orthorhombic Ni4CsAs2 in Cmmm, No. 65 by r2SCAN => computed band gap 0.00 eV
cubic ReTa3Cs2O12 in P4332, No. 212 by r2SCAN => bulk modulus 124 GPa